AlInPAs [I212121] by HSEsol -> theoretical band gap 1.78 eV
PtPdCo2Si3Ge [Pm] by MACE-MPA-0 (machine-learned potential) -> atomic volume 13.7 Å³ per atom
monoclinic Pt2Pd2GeSi3 [Pm, No. 6], aluminum dopant on a germanium site (Al_Ge), 1 out of 4 by DFT (PBEsol) -> DOS within ~0.4 eV of E_F 0.255 states/eV per atom
ZrSnSSe3 [P3m1], Sb substituting for Se (site 3 of 3), under +2.4% of biaxial strain in the (0001) plane, 16.7% Sb by DFT-LDA -> theoretical gap between the highest occupied and lowest unoccupied levels 0.000 eV
B31 NiSi (001) surface, t_film = 11.1 Å by MACE-MPA-0 (machine-learned potential) -> surface formation energy 1.89 J m⁻²
trigonal CuInSe2 [P3m1, No. 156], neutral hydrogen at an interstitial site (H_i), supercell of 36 atoms by PBE+D3(BJ) -> theoretical gap between the highest occupied and lowest unoccupied levels 0.000 eV
rhombohedral GaZnInO4 [R3m, No. 160], nitrogen dopant on an oxygen site (N_O) (next to 1 Ga and 3 In), 1 out of 16 by DFT (r2SCAN) -> substitution energy E_sub 5.34 eV
Si2N2O, film, in (110) orientation,, thickness: approx. 9 Å by DFT (PBE) -> ionization potential 6.69 eV
cubic NiO [Fm-3m, No. 225] by DFT (PBE) -> lattice constant a 4.213 angstrom, crystal density 6.635 g/cm3, mean NN distance 2.106 angstrom, mean bond length at the Ni site for 6-fold coordination 2.106 angstrom; vs measured: a = 4.195 Å (fcc, cubic phase above 210 C), density = 6.67 g/cm³ (cubic, 298 K)
MnAuSb [F-43m], Fe substituting for Mn, 1 in 8 by DFT (PBE) (remark: not the ground state) -> DOS within ~0.4 eV of E_F 0.564 states/eV per atom, spin polarization ratio near the Fermi energy -46.76 %, net spin magnetisation per cell 35.41 μ_B, highest spin moment of any atom 4.091 μ_B
zinc-blende CaS by WC -> theoretical largest spacing between adjacent energy levels near the Fermi level 3.463 eV, theoretical gap between the highest occupied and lowest unoccupied levels 3.463 eV; vs measured: CaS (Fm-3m): band gap = 4.41 eV
monoclinic Fe3Ni2 (110) surface [C2/m, No. 12], t_film = 11.3 Å by DFT (PBEsol) -> vacuum work function 4.78 eV
tetragonal SnPbTe2 [P4/nmm, No. 129], neutral lead-site vacancy (V_Pb), 32-atom supercell, elemental reference states by PW91 (remark: doubtful: it includes the strain energy of another functional's geometry) -> formation enthalpy 1.14 eV
distorted antiperovskite Ca3NAs (001) surface, t_film = 10.0 Å by DFT (PBEsol) -> E_vac − E_CBM 1.59 eV
ScGaO3 [C2/m], (100) surface, 6.3 Å film by DFT (PBEsol) -> E_vac − E_CBM 3.17 eV
trigonal TiMoW2Fe8 [P3m1, No. 156] by EAM (force field) -> stiffness matrix element C44 80.64 GPa, highest Γ-point phonon frequency of the simulation cell 434.7 cm^-1, ΔH_mix relative to TiMo3Fe8 (P3m1) and TiW3Fe8 (P3m1) 17.39 meV/atom
4H-Si by DFT (PBEsol) -> theoretical band gap 0.49 eV; vs measured: Si (adamantine, Fd-3m): band gap = 1.12 eV (300 K)
tetragonal ThGe2 [I41/amd, No. 141] by DFT (r2SCAN) -> formation energy from the elements -0.56 eV per atom
scacchite (MnCl2) [R-3m] by DFT (r2SCAN) (remark: not the ground state) -> highest spin moment of any atom 4.528 μ_B
hexagonal HfTiB4 [P6/mmm, No. 191], neutral boron-site vacancy (V_B), 24-atom supercell, elemental reference states by SCAN (remark: doubtful: it includes the strain energy of another functional's geometry) -> formation enthalpy 3.71 eV
hexagonal Ta2AsP (11-20) surface [P-6m2, No. 187], t_film = 8.3 Å by DFT (r2SCAN) -> surface formation energy 2.36 J m⁻²
triclinic Sb4Se3Te3 [P-1, No. 2] by hybrid DFT (HSE06) (remark: doubtful: the step to a band edge, which was taken from another method's bands, may not hold here) -> theoretical gap between the highest occupied and lowest unoccupied levels 0.000 eV
cubic Na2CdSi (110) surface [F-43m, No. 216], t_film = 4.9 Å by DFT (PBE) -> surface formation energy 0.24 J m⁻²
orthorhombic YScInN3 [Imm2, No. 44], neutral scandium-on-yttrium antisite (Sc_Y), 30-atom supercell, elemental reference states by PET-OMat-S (machine-learned potential) -> formation enthalpy -0.24 eV